Na3OsO6H2 in P21/m, No. 11
functional: r2SCAN
B0: 43 GPa